Relaxed structures from a DFT study of interstitial Si near the interface of Si4O5N2 on Si(001)

They can include metastable forms and reference structures, such as a clean host or a free molecule. Learned potentials proposed many of the starting structures, and made any amorphous part.

A periodic cell (H6N22O54Si155, charge -1, net moment 1 μB), relaxed in r2SCAN:
237
Lattice="11.5491 0 0 0 11.5491 0 -0.5436 -0.5228 28.8671" pbc="T T T"
O 10.892 7.292 0.154
O 3.286 11.34 0.312
O 0.377 11.367 0.286
Si 10.282 11.432 0.478
Si 9.28 3.851 0.579
O 5.136 6.027 0.598
Si 4.924 11.241 0.64
Si 2.184 3.573 0.654
Si 4.546 7.532 0.659
Si 5.196 3.296 0.838
Si 9.447 7.45 0.993
Si 2.243 7.604 1.001
Si 1.827 11.369 1.107
Si 9.533 1.798 1.802
O 5.51 8.076 1.856
Si 9.519 9.593 1.934
Si 5.452 5.25 2.05
Si 1.756 5.545 2.003
Si 5.462 1.462 2.133
Si 1.808 1.845 2.219
Si 9.341 5.531 2.229
Si 5.492 9.667 2.303
Si 1.788 9.442 2.363
Si 7.555 1.746 3.255
Si 11.323 1.885 3.396
Si 7.36 5.638 3.421
Si 11.371 5.584 3.412
Si 7.586 9.678 3.376
Si 3.608 5.586 3.49
Si 11.303 9.484 3.492
Si 3.664 1.753 3.615
Si 3.643 9.591 3.741
Si 7.461 3.679 4.725
Si 7.464 7.644 4.697
Si 11.323 -0.071 4.764
Si 7.547 -0.036 4.804
Si 11.343 3.732 4.841
Si 11.319 7.528 4.79
Si 3.653 3.717 4.897
Si 3.654 7.536 4.863
Si 3.592 -0.064 5.035
Si 9.382 3.739 6.145
Si 9.377 7.568 6.117
Si 1.621 -0.069 6.239
Si 5.61 -0.072 6.192
Si 9.44 -0.066 6.176
Si 1.703 3.722 6.222
Si 5.596 3.719 6.191
Si 1.691 7.571 6.172
Si 5.598 7.597 6.165
Si 5.603 5.67 7.532
Si 9.383 5.669 7.521
Si 1.662 9.519 7.512
Si 5.56 9.536 7.511
Si 9.409 9.516 7.482
Si 1.675 1.827 7.6
Si 5.569 1.821 7.563
Si 9.414 1.839 7.551
Si 1.699 5.669 7.564
Si 7.483 9.546 8.846
Si 3.6 9.552 8.842
Si 3.631 1.811 8.904
Si 7.481 1.829 8.9
Si 11.318 1.837 8.948
Si 3.652 5.688 8.9
Si 7.491 5.677 8.918
Si 11.311 5.686 8.916
Si 11.316 9.541 8.883
Si 7.481 -0.098 10.239
Si 3.641 3.737 10.249
Si 7.444 7.649 10.21
Si 3.599 7.66 10.23
Si 3.614 -0.113 10.255
Si 11.333 -0.104 10.295
Si 7.476 3.738 10.255
Si 11.329 3.755 10.288
Si 11.324 7.65 10.255
Si 9.361 7.73 11.535
Si 5.55 -0.137 11.587
Si 9.384 -0.057 11.622
Si 1.729 3.733 11.628
Si 5.555 3.737 11.617
Si 9.387 3.718 11.607
Si 1.697 7.643 11.648
Si 5.521 7.699 11.578
Si 1.727 -0.108 11.671
Si 9.342 5.756 12.728
Si 5.427 5.748 12.848
Si 5.581 1.761 12.94
Si 1.748 1.826 13.037
Si 9.437 1.824 13.049
Si 1.677 5.671 12.952
Si 9.34 9.603 12.993
Si 1.745 9.545 13.086
Si 5.562 9.57 13.057
Si 7.423 5.866 14.011
Si 11.182 5.672 14.11
Si 11.262 9.636 14.308
Si -0.169 1.802 14.432
Si 3.724 1.785 14.355
Si 7.461 1.77 14.362
Si 3.586 5.718 14.353
Si 3.695 9.549 14.509
Si 7.484 9.692 14.488
Si 7.239 3.928 15.215
Si 11.251 7.608 15.416
Si 3.76 3.735 15.647
Si 11.031 3.826 15.564
Si 7.429 7.618 15.587
Si -0.11 -0.133 15.848
Si 3.668 -0.043 15.851
Si 3.657 7.572 15.865
Si 7.597 0.037 16.059
Si 8.944 3.926 16.671
Si 5.638 4.487 16.804
Si 9.397 7.148 16.754
Si 1.513 7.263 16.8
H 1.468 2.023 17
Si 0.855 5.025 16.983
Si 5.696 6.838 16.957
Si 1.79 10.796 17.022
Si 5.541 -0.007 17.325
Si 2.183 3.292 17.261
N 9.189 5.479 17.378
Si 9.707 0.002 17.466
O 8.278 2.771 17.711
O 5.358 10.108 18.184
O 6.062 3.958 18.337
O 1.251 7.867 18.297
N 9.756 7.646 18.398
O 9.499 10.253 18.436
O 10.235 1.154 18.549
N 5.647 1.343 18.499
O 6.235 6.99 18.512
Si 6.908 2.591 18.6
O 2.838 3.23 18.763
Si 9.662 6.017 18.913
Si 1.87 -0.115 19.287
Si 9.396 8.958 19.404
O 11.071 5.425 19.462
Si 4.427 9.916 19.53
N 3.581 -0.124 19.643
O 3.416 8.634 19.564
Si 1.799 8.372 19.716
Si 4.574 1.274 19.913
N 1.1 1.449 19.916
Si 7.123 7.062 19.869
Si 10.927 1.337 20.02
N 7.811 8.648 19.988
O 7.489 2.292 20.081
N 8.463 5.914 20.108
N 1.218 9.976 20.141
Si 2.102 2.884 20.181
O 1.367 7.058 20.686
O 7.664 -0.358 20.764
O 1.376 4.258 20.823
Si 0.459 5.66 20.772
O 10.361 9.054 20.761
O 5.437 9.687 20.782
O 10.633 0.022 20.911
N 3.528 2.333 20.931
O 10.255 2.539 20.897
H 6.148 6.848 20.941
Si 7.037 9.724 21.042
Si 7.176 1.133 21.199
Si -0.099 10.21 21.2
N 5.519 1.062 21.4
Si 9.02 5.622 21.702
N 10.768 5.819 22.014
Si 9.335 2.673 22.243
O 8.64 4.13 22.206
H 3.315 0.113 22.314
Si 4.063 1.371 22.259
O 8.134 1.593 22.417
O 8.111 6.662 22.562
O 7.323 9.245 22.585
O 0.482 10.391 22.724
Si 7.234 7.795 23.301
O 5.642 7.414 23.369
O 10.235 2.476 23.568
H 1.309 4.754 23.728
Si 10.963 6.135 23.7
O 4.028 1.945 23.781
O 10.795 7.725 24.049
Si 0.969 10.883 24.21
H 7.06 4.375 24.311
N 0.86 5.445 24.315
O 3.222 8.08 24.346
O 2.468 -0.084 24.467
O 9.656 5.515 24.461
O 0.033 0.551 24.7
Si 4.704 7.497 24.685
Si 10.462 1.676 24.949
N 7.836 7.731 24.911
Si 3.566 0.975 25.025
N 0.861 9.459 25.149
N 7.104 4.932 25.154
Si 8.383 6.064 25.305
Si 10.887 8.73 25.325
O 4.593 6.006 25.361
O 9.778 9.904 25.412
O 4.877 0.171 25.512
O 9.159 0.917 25.55
Si 2.191 8.491 25.555
N 5.377 8.594 25.829
O 10.925 2.781 26.02
Si 1.346 5.538 25.968
Si 7.059 8.808 26.028
N 7.267 10.531 26.034
O 3.02 1.912 26.222
Si 5.726 5.124 26.153
O 1.812 7.064 26.229
Si 8.891 11.012 26.214
O 2.473 4.452 26.389
Si 5.938 -0.122 26.708
O 10.852 7.894 26.704
O 2.962 9.369 26.664
N 5.092 3.655 26.792
N 8.857 6.123 26.937
Si 3.397 3.283 27.037
N 0.002 5.251 27.013
Si 4.455 9.078 27.182
O 6.476 1.274 27.333
Si -0.406 3.619 27.371
O 6.281 6.014 27.405
Si 10.441 6.496 27.419
O 7.457 8.357 27.544
O 9.23 11.039 27.805
Si 6.076 2.745 27.931
Si 7.614 6.77 27.937
N 5.114 10.492 27.926
O 0.735 2.828 28.183
O 4.366 7.859 28.219
O 7.448 3.438 28.438
O 9.919 3.635 28.395
H 1.185 7.338 28.513
N 3.189 3.016 28.754

A periodic cell (H6N22O54Si155, charge +1, net moment 1 μB), relaxed in r2SCAN:
237
Lattice="11.5491 0 0 0 11.5491 0 -0.5436 -0.5228 28.8671" pbc="T T T"
O 10.909 7.297 0.168
O 3.301 11.328 0.316
O 0.392 11.353 0.293
Si 10.298 11.42 0.491
Si 2.194 3.556 0.645
Si 9.293 3.846 0.573
O 5.144 6.027 0.587
Si 4.942 11.252 0.622
Si 4.565 7.537 0.65
Si 5.199 3.284 0.824
Si 9.463 7.45 1.006
Si 2.264 7.595 1.006
Si 1.843 11.354 1.112
Si 9.553 1.79 1.805
O 5.54 8.073 1.843
Si 5.465 5.24 2.031
Si 1.781 5.53 2.004
Si 9.543 9.586 1.953
Si 5.48 1.457 2.132
Si 1.829 1.829 2.224
Si 9.366 5.519 2.228
Si 5.524 9.666 2.284
Si 1.81 9.429 2.373
Si 7.576 1.726 3.256
Si 11.344 1.864 3.402
Si 7.377 5.614 3.411
Si 11.396 5.565 3.414
Si 7.607 9.661 3.382
Si 3.635 5.566 3.49
Si 11.329 9.465 3.506
Si 3.688 1.73 3.621
Si 3.678 9.576 3.736
Si 7.483 3.658 4.722
Si 7.486 7.619 4.694
Si 7.571 -0.057 4.813
Si 11.368 3.711 4.845
Si 11.345 7.504 4.798
Si 11.35 11.458 4.778
Si 3.684 3.695 4.9
Si 3.684 7.518 4.86
Si 3.63 -0.09 5.048
Si 9.402 3.713 6.144
Si 9.396 7.54 6.12
Si 1.654 -0.1 6.248
Si 5.647 -0.107 6.218
Si 9.462 -0.093 6.188
Si 1.733 3.693 6.222
Si 5.627 3.685 6.197
Si 1.722 7.543 6.173
Si 5.626 7.565 6.168
Si 5.632 5.636 7.535
Si 9.405 5.638 7.524
Si 1.693 9.484 7.521
Si 5.601 9.489 7.534
Si 9.43 9.483 7.493
Si 1.709 1.799 7.604
Si 5.611 1.791 7.584
Si 9.437 1.816 7.559
Si 1.73 5.638 7.563
Si 3.666 1.777 8.912
Si 7.521 1.799 8.935
Si 11.345 1.805 8.945
Si 3.683 5.646 8.9
Si 7.518 5.637 8.928
Si 11.339 5.645 8.909
Si 3.634 9.507 8.853
Si 7.522 9.49 8.888
Si 11.341 9.497 8.886
Si 3.641 7.609 10.237
Si 3.647 -0.152 10.258
Si 7.51 -0.143 10.266
Si 11.352 -0.142 10.283
Si -0.192 3.72 10.288
Si 3.673 3.702 10.257
Si 7.508 3.718 10.292
Si 7.511 7.578 10.26
Si 11.355 7.6 10.255
Si 1.744 -0.145 11.648
Si 5.567 -0.148 11.613
Si 9.423 -0.135 11.635
Si 1.755 3.688 11.627
Si 5.574 3.716 11.646
Si 9.434 3.683 11.634
Si 1.726 7.582 11.636
Si 9.439 7.609 11.605
Si 5.563 7.652 11.591
Si 5.494 5.725 12.893
Si 9.481 5.655 12.881
Si 1.737 1.774 13.026
Si 5.574 1.751 12.982
Si 9.411 1.764 13.022
Si 1.728 5.619 12.959
Si 1.776 9.498 13.04
Si 5.635 9.534 13.05
Si 9.392 9.512 13.013
Si 7.497 5.802 14.056
Si -0.193 5.509 14.306
Si -0.216 9.475 14.319
Si -0.209 1.728 14.378
Si 7.468 1.739 14.38
Si 3.684 1.818 14.376
Si 3.614 5.715 14.367
Si 3.732 9.512 14.435
Si 7.539 9.633 14.502
Si 7.306 3.878 15.286
Si -0.08 7.481 15.596
Si 7.528 7.569 15.609
Si 3.633 3.772 15.724
Si -0.224 -0.2 15.764
Si 3.739 -0.074 15.786
Si 11.228 3.599 15.795
Si 7.606 -0.013 16.049
Si 3.722 7.571 15.951
Si 9.038 3.866 16.752
Si 5.607 4.45 16.819
Si 9.499 7.103 16.804
Si 1.83 8.804 16.777
H 1.745 1.773 17.024
Si 1.718 3.291 17.003
Si 5.781 6.81 16.988
Si 1.747 11.155 16.998
Si 1.619 6.414 17.052
Si 5.571 -0.048 17.312
N 9.299 5.437 17.409
Si 9.666 -0.054 17.471
O 8.29 2.767 17.785
O 1.398 7.906 18.23
O 5.359 10.093 18.201
N 5.642 1.331 18.439
O 6.025 3.945 18.358
N 9.809 7.619 18.447
O 10.228 1.107 18.522
O 6.291 6.956 18.537
O 9.506 10.208 18.454
Si 6.892 2.591 18.618
O 1.969 3.648 18.589
Si 9.708 5.985 18.96
Si 1.847 -0.105 19.379
Si 9.398 8.924 19.441
O 11.135 5.398 19.465
N 3.56 -0.132 19.606
O 3.432 8.634 19.599
Si 4.446 9.919 19.557
Si 4.545 1.292 19.813
Si 1.835 8.361 19.79
N 1.046 1.421 19.922
Si 7.149 7.044 19.916
Si 10.857 1.291 20.024
N 7.809 8.65 20.017
O 7.405 2.304 20.114
Si 1.925 2.974 20.071
N 8.49 5.899 20.132
N 1.2 9.954 20.125
N 3.481 2.474 20.608
O 1.369 7.035 20.647
O 7.577 -0.32 20.796
Si 0.435 5.634 20.832
O 10.374 9.006 20.79
O 5.427 9.693 20.814
O 10.589 -0.035 20.896
O 10.167 2.481 20.888
O 1.315 4.232 20.994
H 6.15 6.825 20.959
Si 7.032 9.73 21.079
Si 7.065 1.163 21.24
Si -0.118 10.181 21.228
N 5.384 1.122 21.353
Si 9.016 5.627 21.746
N 10.755 5.848 22.037
H 2.943 0.453 22.109
Si 3.9 1.563 22.105
O 8.634 4.131 22.222
Si 9.274 2.653 22.264
O 8.023 1.625 22.454
O 8.1 6.686 22.554
O 7.332 9.26 22.608
O 0.515 10.395 22.705
Si 7.234 7.806 23.33
O 5.644 7.429 23.367
O 10.207 2.433 23.552
O 3.956 2.028 23.659
Si 10.964 6.153 23.732
H 1.195 4.653 23.788
O 10.812 7.741 24.068
Si 1.006 10.898 24.203
H 7.079 4.364 24.344
N 0.865 5.452 24.315
O 3.228 8.092 24.334
O 2.519 -0.073 24.384
O 9.641 5.529 24.453
O 0.069 0.569 24.675
Si 4.708 7.51 24.689
Si 3.586 1.03 24.938
N 7.841 7.741 24.926
Si 10.485 1.677 24.954
N 0.878 9.481 25.138
N 7.108 4.947 25.168
Si 8.384 6.076 25.328
Si 10.904 8.752 25.346
O 4.92 0.263 25.43
O 4.599 6.023 25.367
O 9.791 9.918 25.418
Si 2.201 8.502 25.546
O 9.197 0.924 25.583
N 5.381 8.616 25.822
O 10.968 2.811 25.982
Si 1.352 5.548 25.974
Si 7.061 8.828 26.04
N 7.274 10.549 26.021
O 3.028 1.948 26.144
Si 5.73 5.141 26.166
O 1.81 7.078 26.213
Si 8.9 11.018 26.233
O 2.479 4.468 26.395
Si 5.939 -0.084 26.662
O 10.872 7.913 26.72
O 2.964 9.383 26.653
N 5.098 3.668 26.791
Si 3.404 3.287 27.019
N 0.009 5.261 27.02
N 8.87 6.146 26.95
Si 4.457 9.101 27.174
O 6.496 1.296 27.305
Si -0.396 3.624 27.36
O 6.29 6.035 27.412
Si 10.457 6.511 27.434
O 7.458 8.378 27.555
O 9.23 11.02 27.823
Si 6.084 2.753 27.926
N 5.104 10.536 27.885
Si 7.623 6.79 27.951
O 0.732 2.823 28.182
O 4.375 7.887 28.219
O 9.907 3.61 28.355
O 7.441 3.451 28.461
H 1.201 7.329 28.52
N 3.193 2.988 28.732

A periodic cell (H6N22O54Si155), relaxed in r2SCAN:
237
Lattice="11.5491 0 0 0 11.5491 0 -0.5436 -0.5228 28.8671" pbc="T T T"
O 10.892 7.317 0.176
O 0.384 11.338 0.28
O 3.299 11.317 0.314
Si 10.289 11.42 0.477
Si 2.184 3.546 0.614
Si 9.28 3.855 0.599
O 5.147 6.015 0.581
Si 4.565 7.525 0.641
Si 4.941 11.248 0.619
Si 5.202 3.284 0.813
Si 9.444 7.451 1.01
Si 2.265 7.574 1.001
Si 1.835 11.338 1.1
Si 9.554 1.783 1.802
O 5.556 8.064 1.818
Si 9.537 9.584 1.949
Si 5.463 5.231 2.03
Si 1.775 5.507 1.993
Si 5.486 1.453 2.117
Si 1.827 1.818 2.2
Si 9.342 5.524 2.246
Si 5.529 9.653 2.274
Si 1.813 9.409 2.359
Si 7.581 1.707 3.251
Si 11.352 1.844 3.392
Si 11.392 5.543 3.406
Si 7.364 5.602 3.429
Si 7.608 9.644 3.38
Si 3.631 5.543 3.483
Si 11.334 9.438 3.489
Si 3.69 1.712 3.602
Si 3.683 9.549 3.721
Si 7.495 3.634 4.722
Si 7.492 7.604 4.702
Si 7.584 -0.079 4.807
Si 11.381 3.687 4.838
Si 11.358 7.481 4.789
Si 11.373 11.427 4.755
Si 3.698 3.669 4.892
Si 3.696 7.494 4.853
Si 3.646 11.434 5.026
Si 9.421 3.678 6.141
Si 9.414 7.508 6.115
Si 1.749 3.662 6.215
Si 5.642 3.65 6.197
Si 1.738 7.512 6.166
Si 5.636 7.538 6.172
Si 1.674 11.411 6.228
Si 5.66 11.408 6.204
Si 9.492 11.414 6.162
Si 9.478 1.761 7.532
Si 5.658 5.603 7.534
Si 9.433 5.604 7.519
Si 1.723 9.452 7.513
Si 5.626 9.461 7.534
Si 9.465 9.452 7.482
Si 5.636 1.747 7.575
Si 1.736 1.755 7.585
Si 1.755 5.605 7.557
Si -0.169 1.749 8.93
Si 3.689 1.723 8.897
Si 7.568 1.722 8.898
Si 3.71 5.605 8.896
Si 7.55 5.597 8.925
Si 11.368 5.604 8.906
Si 3.661 9.47 8.853
Si 7.561 9.455 8.876
Si 11.375 9.456 8.881
Si 3.707 3.644 10.234
Si 7.576 3.633 10.232
Si 3.682 7.568 10.235
Si -0.149 3.662 10.267
Si -0.149 7.559 10.253
Si 7.56 7.552 10.252
Si -0.154 11.359 10.284
Si 3.679 11.354 10.263
Si 7.551 11.356 10.275
Si 5.602 -0.209 11.62
Si 9.473 -0.18 11.644
Si 1.792 3.624 11.61
Si 5.653 3.6 11.557
Si 9.478 3.617 11.605
Si 1.773 7.528 11.639
Si 5.614 7.62 11.579
Si 9.489 7.579 11.609
Si 1.781 -0.2 11.663
Si 5.637 5.606 12.737
Si 9.555 5.592 12.837
Si 1.815 5.547 12.941
Si 1.772 1.722 13.037
Si 5.606 1.695 12.981
Si 9.467 1.722 13.03
Si 9.456 9.478 13.041
Si 1.817 9.437 13.058
Si 5.635 9.489 13.085
Si 7.571 5.734 13.997
Si 3.824 5.539 14.182
Si -0.136 5.42 14.27
Si -0.163 1.666 14.413
Si 3.716 1.712 14.396
Si 7.51 1.69 14.365
Si -0.148 9.412 14.368
Si 3.727 9.421 14.497
Si 7.573 9.606 14.496
Si 7.39 3.831 15.261
Si -0.05 7.378 15.547
Si 7.584 7.513 15.541
Si 3.722 3.696 15.674
Si 3.86 7.345 15.659
Si -0.163 -0.254 15.811
Si 3.707 -0.16 15.835
Si -0.236 3.559 15.805
Si 7.624 -0.034 16.057
Si 9.112 3.853 16.748
Si 1.955 6.51 16.749
Si 5.683 4.412 16.772
Si 9.523 7.084 16.784
Si 5.837 6.759 16.903
Si 1.795 4.134 16.977
Si 1.736 0.024 17.124
H 1.784 1.549 17.182
Si 1.438 8.656 17.193
Si 5.563 -0.048 17.309
N 9.332 5.421 17.414
Si 9.692 -0.02 17.473
O 8.336 2.753 17.767
O 5.303 10.11 18.214
O 6.081 3.942 18.331
N 5.663 1.344 18.427
N 9.674 7.647 18.428
O 10.276 1.156 18.51
O 2.038 3.685 18.536
O 6.305 6.97 18.47
O 9.457 10.272 18.476
Si 6.933 2.583 18.594
O 0.69 8.604 18.654
Si 9.687 6.021 18.96
Si 9.369 8.978 19.442
Si 1.82 0.023 19.539
O 11.146 5.529 19.468
O 3.226 8.78 19.536
Si 4.353 9.975 19.548
N 3.555 -0.033 19.628
Si 4.554 1.368 19.799
Si 7.135 7.059 19.868
Si 10.846 1.422 20.027
N 1.027 1.579 20.012
Si 1.944 3.098 20.048
Si 1.638 8.616 19.97
N 7.779 8.667 20.032
O 7.442 2.294 20.093
N 8.473 5.906 20.135
N 1.262 10.225 20.541
N 3.499 2.573 20.592
O 7.51 -0.321 20.814
Si 0.438 5.767 20.836
O 1.329 7.189 20.761
O 10.348 9.149 20.792
O 5.345 9.673 20.794
O 10.491 0.132 20.925
O 10.139 2.625 20.869
H 6.121 6.823 20.898
O 1.356 4.383 20.953
Si 6.953 9.731 21.071
Si 7.062 1.184 21.236
N 5.384 1.205 21.352
Si -0.238 10.368 21.356
Si 8.998 5.65 21.749
N 10.735 5.889 22.045
H 2.922 0.553 22.097
Si 3.895 1.649 22.086
Si 9.27 2.694 22.267
O 8.615 4.17 22.284
O 8.031 1.649 22.442
O 8.075 6.71 22.555
O 7.249 9.274 22.611
O 0.167 10.572 22.914
Si 7.196 7.817 23.323
O 5.612 7.414 23.372
O 10.22 2.409 23.543
O 3.953 2.074 23.66
Si 10.954 6.182 23.734
H 1.246 4.737 23.76
O 10.814 7.769 24.087
H 7.066 4.4 24.331
N 0.85 5.475 24.328
O 3.202 8.112 24.342
Si 0.916 10.994 24.314
O 2.455 -0.011 24.363
O 9.637 5.561 24.467
Si 4.678 7.517 24.69
O 0.082 0.676 24.94
Si 3.554 1.064 24.916
N 7.819 7.76 24.92
Si 10.42 1.734 25.002
N 7.096 4.97 25.165
N 0.859 9.527 25.182
Si 8.371 6.102 25.325
O 4.87 0.264 25.422
O 4.575 6.033 25.377
Si 10.886 8.786 25.356
O 9.768 9.948 25.415
O 9.119 0.949 25.564
Si 2.181 8.538 25.555
N 5.36 8.62 25.82
O 10.773 2.919 26.023
Si 1.342 5.58 25.982
Si 7.04 8.838 26.034
N 7.243 10.558 26.013
O 3.012 1.982 26.13
Si 5.719 5.157 26.162
O 1.79 7.113 26.223
Si 8.864 11.04 26.223
O 2.474 4.505 26.411
Si 5.903 -0.078 26.645
O 10.841 7.956 26.738
O 2.957 9.412 26.658
N 5.093 3.683 26.787
Si 3.397 3.309 27.012
N 0.005 5.306 27.035
N 8.858 6.168 26.951
Si 4.445 9.105 27.174
O 6.463 1.302 27.282
Si -0.427 3.682 27.39
O 6.279 6.044 27.414
Si 10.441 6.547 27.439
O 7.438 8.392 27.553
O 9.211 11.043 27.813
Si 6.086 2.762 27.911
N 5.097 10.537 27.883
Si 7.609 6.805 27.951
O 0.734 2.84 28.13
O 4.352 7.884 28.21
O 7.475 3.424 28.42
O 9.956 3.704 28.481
H 1.204 7.308 28.516
N 3.193 2.985 28.722

A periodic cell (H6N22O54Si155, charge -1, net moment 1 μB), relaxed in r2SCAN:
237
Lattice="11.5491 0 0 0 11.5491 0 -0.5436 -0.5228 28.8671" pbc="T T T"
O 10.913 7.283 0.18
O 0.389 11.345 0.299
O 3.295 11.317 0.317
Si 10.295 11.408 0.506
Si 9.297 3.831 0.574
O 5.125 6.013 0.586
Si 4.937 11.24 0.626
Si 2.195 3.546 0.661
Si 4.557 7.527 0.652
Si 5.195 3.267 0.836
Si 9.466 7.441 1.018
Si 2.259 7.587 1.016
Si 1.84 11.346 1.12
Si 9.552 1.779 1.814
O 5.541 8.062 1.836
Si 5.457 5.23 2.033
Si 1.782 5.52 2.017
Si 9.542 9.575 1.966
Si 5.474 1.44 2.14
Si 1.828 1.819 2.236
Si 9.368 5.506 2.231
Si 5.52 9.654 2.287
Si 1.807 9.421 2.381
Si 7.569 1.716 3.261
Si 11.342 1.855 3.414
Si 7.371 5.608 3.404
Si 11.394 5.555 3.425
Si 7.601 9.651 3.389
Si 3.635 5.556 3.502
Si 11.328 9.455 3.518
Si 3.685 1.718 3.635
Si 3.676 9.563 3.741
Si 7.467 3.654 4.715
Si 7.479 7.608 4.697
Si 7.566 -0.067 4.817
Si 11.341 7.495 4.81
Si 11.348 11.448 4.788
Si 3.678 3.685 4.912
Si 11.36 3.702 4.856
Si 3.681 7.509 4.871
Si 3.625 11.444 5.057
Si 9.378 3.715 6.134
Si 9.386 7.535 6.126
Si 9.457 -0.099 6.192
Si 1.726 3.685 6.235
Si 5.624 3.678 6.208
Si 1.718 7.533 6.186
Si 5.623 7.557 6.18
Si 5.642 11.43 6.225
Si 1.651 -0.112 6.26
Si 9.414 1.822 7.542
Si 5.628 5.629 7.548
Si 9.389 5.631 7.523
Si 1.688 9.473 7.536
Si 5.599 9.481 7.549
Si 9.421 9.479 7.5
Si 1.7 1.789 7.614
Si 5.605 1.778 7.59
Si 1.723 5.629 7.579
Si 3.662 1.769 8.921
Si 7.515 1.777 8.94
Si 11.313 1.826 8.923
Si 3.68 5.638 8.915
Si 7.512 5.642 8.944
Si 11.318 5.636 8.907
Si 3.631 9.5 8.868
Si 7.519 9.49 8.905
Si 11.328 9.492 8.893
Si 11.299 -0.113 10.242
Si 3.636 -0.156 10.272
Si 7.499 -0.151 10.304
Si -0.188 3.719 10.298
Si 3.672 3.69 10.272
Si 7.508 3.701 10.277
Si 3.641 7.6 10.253
Si 7.504 7.588 10.285
Si 11.33 7.582 10.251
Si 1.677 -0.085 11.576
Si 5.591 3.705 11.64
Si 9.424 3.653 11.621
Si 1.702 7.567 11.611
Si 9.434 7.605 11.635
Si 5.557 7.667 11.625
Si 5.547 -0.152 11.654
Si 9.424 -0.167 11.669
Si 1.761 3.701 11.653
Si 9.476 5.616 12.861
Si 5.52 5.711 12.882
Si 1.67 9.553 12.89
Si 9.434 1.747 13.033
Si 1.734 1.774 13.044
Si 5.567 1.766 13.009
Si 1.752 5.636 12.992
Si 5.581 9.54 13.117
Si 9.427 9.486 13.089
Si 7.509 5.754 14.067
Si -0.219 5.44 14.279
Si 3.531 9.752 14.252
Si -0.203 1.688 14.417
Si 7.487 1.696 14.378
Si 3.679 1.887 14.416
Si 3.691 5.762 14.369
Si -0.139 9.402 14.402
Si 7.527 9.594 14.537
Si 7.34 3.818 15.299
Si -0.051 7.354 15.572
Si 7.545 7.515 15.628
Si 3.595 3.851 15.746
Si -0.154 -0.247 15.796
Si -0.27 3.566 15.826
Si 3.739 0.027 15.85
Si 7.633 -0.045 16.064
Si 3.79 7.324 16.184
Si 2.666 9.309 16.334
Si 9.08 3.824 16.766
Si 5.643 4.374 16.814
Si 9.533 7.051 16.788
Si 1.731 0.277 17.034
Si 1.677 6.69 17.042
Si 5.861 6.684 17.027
H 1.462 1.766 17.085
Si 1.666 4.264 17.099
Si 5.6 -0.068 17.33
N 9.328 5.391 17.438
Si 9.711 -0.078 17.475
O 8.326 2.73 17.815
O 5.417 10.086 18.243
O 6.041 3.887 18.373
O 1.353 7.591 18.388
N 9.8 7.593 18.438
O 10.262 1.074 18.549
N 5.687 1.291 18.48
O 9.504 10.195 18.467
Si 6.924 2.553 18.641
O 1.996 3.636 18.591
O 6.351 6.877 18.578
Si 9.742 5.969 18.973
Si 1.864 -0.1 19.35
Si 9.417 8.9 19.434
O 11.168 5.411 19.511
N 3.578 -0.164 19.633
O 3.439 8.595 19.621
Si 4.445 9.879 19.556
Si 4.561 1.257 19.82
Si 1.832 8.29 19.754
Si 7.192 7.014 19.942
N 1.06 1.432 20
N 7.835 8.625 20.04
Si 10.884 1.274 20.052
Si 1.936 2.977 20.07
N 1.205 9.93 20.05
O 7.426 2.286 20.152
N 8.533 5.88 20.163
N 3.503 2.464 20.603
O 7.582 -0.344 20.828
O 1.385 7.063 20.823
O 10.397 8.978 20.783
O 5.433 9.652 20.824
O 10.613 -0.058 20.923
O 10.156 2.454 20.909
Si 0.477 5.656 20.873
O 1.35 4.241 21.019
H 6.203 6.804 21
Si 7.035 9.702 21.08
Si -0.076 10.151 21.181
Si 7.066 1.138 21.262
N 5.388 1.1 21.381
Si 9.041 5.594 21.766
H 2.932 0.458 22.122
Si 3.897 1.559 22.097
N 10.767 5.809 22.076
Si 9.267 2.626 22.275
O 8.632 4.108 22.259
O 8.018 1.599 22.488
O 8.126 6.644 22.603
O 7.332 9.228 22.62
O 0.566 10.345 22.677
Si 7.244 7.777 23.333
O 5.654 7.389 23.385
O 10.203 2.416 23.569
O 3.949 2.023 23.664
H 1.296 4.731 23.756
Si 10.969 6.126 23.752
O 10.797 7.714 24.092
Si 1.018 10.863 24.169
N 0.874 5.439 24.342
O 3.232 8.062 24.347
O 2.524 -0.096 24.396
H 7.086 4.354 24.359
O 9.663 5.499 24.507
O 0.067 0.525 24.648
Si 4.714 7.488 24.698
Si 3.586 1.02 24.931
N 7.842 7.724 24.942
Si 10.502 1.647 24.95
N 0.881 9.457 25.134
N 7.116 4.929 25.19
Si 8.391 6.063 25.342
O 4.924 0.257 25.434
O 4.604 6.006 25.39
Si 10.908 8.732 25.355
O 9.793 9.896 25.441
O 9.216 0.905 25.605
Si 2.202 8.481 25.552
N 5.382 8.603 25.827
O 11.007 2.769 25.988
Si 1.358 5.534 25.992
Si 7.063 8.813 26.044
N 7.276 10.536 26.029
O 3.033 1.932 26.149
Si 5.737 5.125 26.184
O 1.822 7.062 26.243
Si 8.904 11.001 26.246
O 2.484 4.455 26.418
Si 5.939 -0.096 26.665
O 10.883 7.899 26.737
O 2.964 9.374 26.652
N 5.1 3.651 26.805
Si 3.407 3.267 27.029
N 0.008 5.242 27.029
N 8.87 6.14 26.969
Si 4.456 9.09 27.175
O 6.499 1.281 27.315
Si -0.393 3.6 27.358
O 6.293 6.018 27.433
Si 10.46 6.497 27.445
O 7.45 8.369 27.566
O 9.222 11.001 27.839
Si 6.081 2.735 27.94
N 5.101 10.525 27.888
Si 7.624 6.784 27.966
O 0.725 2.812 28.205
O 4.368 7.874 28.218
O 9.89 3.579 28.328
O 7.433 3.438 28.479
H 1.197 7.318 28.53
N 3.19 2.968 28.741
